compound; symmetry; case; method; remark; A_iso(⁶⁹Ga) [MHz]; b(⁶⁹Ga) (axial hf term, A∥ = a + 2b) [MHz]
InGaZnO4; P2/m; (Hf_{In} + O_{i}) complex, Ga and Zn ordered in rows, charge 0, spin 1/2, on the In site with 6 O at a mean 2.19 Å, about Cs symmetry, nucleus: Ga with 5 O at 1.87 to 2.16 Å, 4.45 Å from the atom with the most spin, mean of 2 alike; PBEsol on HSE06 geometries; "this charge is never the stable one; the isotropic part lacks core polarization"; -0.73; 0.27